Computed values

PBEsol+DMFT run on VRuCoGa (F-43m), Ti substituting for V, 1 in 8 finished: maximum PM-phase persistent d-shell moment = 0.580 μ_B, max. d-shell μ_inst = 1.789 μ_B